Calculated properties

orthorhombic Ta$_{3}$AsP$_{2}$ (space group Fdd2) | GAM | elastic Debye temperature 426.1 K
ScZrTaO6 (space group P42nm) | DFT-PBEsol | elastic Debye temperature 566.4 K
rhombohedral BaMgAu$_{2}$ (space group R$\bar{3}$m) | DFT-PBEsol | elastic Debye temperature 177.8 K
rhombohedral CsTlO$_{2}$ (space group R3m) | DFT-PBEsol | elastic Debye temperature 208.3 K
CoTe (space group P63/mmc) | DFT-PBEsol | elastic Debye temperature 328.8 K
tetragonal Mg$_{2}$PtPd (space group I4/mmm) | DFT-PBEsol | elastic Debye temperature 309.8 K
K2Pb2Se3 (space group C2/m) | DFT-PBEsol | elastic Debye temperature 128.3 K
cubic MgScNiCu (space group F$\bar{4}$3m) | DFT-PBEsol | elastic Debye temperature 377.4 K
InGaAl3P5 (space group #44) | MACE-MPA-0+D3(BJ) (machine-learned potential) | elastic Debye temperature 420.4 K
Lu3SeP2 (space group Immm) | DFT-r2SCAN | elastic Debye temperature 334.4 K
Ti2ZnPb (space group P4/mmm) | DFT-PBEsol | elastic Debye temperature 335.6 K
monoclinic Ni$_{2}$Pt$_{2}$Al (space group C2/m) | DFT-HSE06 | elastic Debye temperature 295.1 K
HgCd3S2Se2 (space group Pmm2) | DFT-PBEsol | elastic Debye temperature 184.2 K
EuGe2-type calcium disilicide | DFT-r2SCAN | elastic Debye temperature 475.2 K
tetragonal Ru$_{6}$Zn$_{2}$Si$_{3}$Ge (space group I4mm) | MACE-MPA-0 (machine-learned potential) | elastic Debye temperature 448.6 K
FrK3Br4 (space group Cmmm) | DFT-PBEsol | elastic Debye temperature 138.1 K
tetragonal Y$_{2}$MgAl (space group P4/mmm) | DFT-HSE06 | elastic Debye temperature 352.8 K
orthorhombic ordered Sn$_{0.1}$Si$_{0.9}$ (space group Imm2) | PET-OMAD-S (machine-learned potential) | elastic Debye temperature 460.5 K
trigonal MgH$_{2}$CdO$_{2}$Cl$_{2}$ (space group P3m1) | DFT-PBEsol | elastic Debye temperature 281.6 K
orthorhombic TiNbRu$_{4}$Al$_{2}$ (space group Pmm2) | DFT-PBEsol | elastic Debye temperature 381.0 K
tetragonal HfZrZnGa (space group I$\bar{4}$m2) | DFT-PBEsol | elastic Debye temperature 295.0 K
tetragonal CsMg$_{4}$As$_{3}$ (space group P4/mmm) | DFT-r2SCAN | elastic Debye temperature 264.6 K
monoclinic Ag$_{2}$CdSiSeTe$_{3}$ (space group Cm) | DFT-PBEsol | elastic Debye temperature 173.9 K
rhombohedral Mo$_{2}$WB$_{6}$ (space group R$\bar{3}$m) | DFT-HSE06 | elastic Debye temperature 664.0 K
HfTiNbIn (space group P4mm) | DFT-HSE06 | elastic Debye temperature 302.2 K
BaMg3S4 (space group P63/mmc) | DFT-PBEsol | elastic Debye temperature 407.4 K
orthorhombic TaNbCN (space group Pmn2$_{1}$) | DFT-PBEsol | elastic Debye temperature 580.7 K
tetragonal VNi (space group P4/mmm) | DFT (LDA) | elastic Debye temperature 514.7 K
tetragonal Rb$_{5}$AuI$_{4}$ (space group I4/mmm) | DFT-PBEsol | elastic Debye temperature 105.3 K
rhombohedral Cd$_{2}$Zn$_{5}$S$_{7}$ (space group R3m) | DFT-PBEsol | elastic Debye temperature 302.3 K
orthorhombic Ba$_{2}$PbV$_{6}$O$_{18}$ (space group C222) | HISS | elastic Debye temperature 302.1 K
orthorhombic ordered Ga$_{0.2}$Al$_{0.8}$As (space group Imm2) | GFN1-xTB (tight binding) | elastic Debye temperature 309.5 K